Compound	System	Functional	Remark	Result
Zr diffusion along the coincidence interface of Cu(111) with N-terminated TiN(111)	matched at 4:3 surface cells, rotated by 30°, TiN strained by -2.4% and -2.4%	r²SCAN	this method missed its lab check; an idealized interface; may depend on the cell's width	segregation energy from its most stable site in bulk Cu (negative if bound) -2.84 eV
Zn diffusion along the coincidence interface of Cu(111) with O-terminated α-quartz SiO₂(0001)	lattices matched 4:1 by surface cells, in-plane rotation 0°, SiO₂ lattice strained to fit by 2.8% and 2.8%	PBEsol	the same calculation in r2SCAN missed its lab check; an idealized interface	segregation energy from its most stable site in bulk Cu (negative if bound) -0.52 eV
Mg at the Σ9 (114)[11̄0] symmetric tilt grain boundary in fcc Cu	number of solute atoms per unit GB area = 0.92 nm⁻²	r²SCAN	this method missed its lab check; a lower structure may exist	segregation energy from its most stable site in bulk Cu (negative if bound) (most stable site) -0.50 eV
Al interface diffusion at the Cu(111) ∥ Ti(0001) CSL interface	4:3 interface supercell, azimuthal rotation 30°, misfit strain of -0.6% and -0.6% taken up by Ti	r²SCAN	this method missed its lab check; an idealized interface; may depend on the cell's width	segregation energy from its most stable site in bulk Cu (negative if bound) -0.02 eV
B diffusion along the coincidence interface of Cu(111) with bcc Ta(110)	14:10 interface supercell, azimuthal rotation 10.2°, misfit strain of 3.1% and -2.7% taken up by Ta	RPBE	the same calculation in r2SCAN missed its lab check; an idealized interface	segregation energy from its most stable site in bulk Cu (negative if bound) -1.80 eV